Computed values

compound & symmetry & functional & result \\
\hline
tetragonal Pd$_5$ScP & P4/mmm & r2SCAN & intensity reflection coefficient at 450 nm 53 %; intensity reflection coefficient at 550 nm 63 %; intensity reflection coefficient at 633 nm 61 %; intensity reflection coefficient at 650 nm 60 % \\
tetragonal Sn$_2$AgSc & P4/mmm & r2SCAN & bare conduction-electron plasma energy E$_p$ 5.63 eV; minimum Drude plasma frequency over polarization directions 5.40 eV; energy of the lowest-lying plasmon 13.35 eV; localised surface plasmon Q factor (−ε$_1$/ε$_2$) for 633 nm light 0.34; fraction of incident sunlight absorbed by an opaque specimen 33 %; T$_{vis}$ of a 10 nm film 20 % \\